DFT results

crystal & space group & method & remark & average distance from the Cu site to its 12 nearest neighbors [Å] \\
\hline
intermetallic Pt$_{6}$Mn$_{5}$Cu & No. 12 & PBEsol & not the ground state & 2.731 \\
intermetallic Cu$_{3}$Al$_{5}$ & No. 12 & r2SCAN & - & 2.660 \\